Zr4CdGeC2 in P-6m2 by PBE => volume 17 Å³ per atom